Calculated properties

a-SiO2 (4.1 OH/nm²), TiBr4 adsorbed, 1.45 nm² cell by r2SCAN+rVV10 (remark: not checked against measurements; one patch of a glass that a learned potential made; the reference surface relaxed to a lower form; the slab has a lower form) → molecular adsorption energy, E(surface + molecule) − E(surface) − E(molecule) -0.75 eV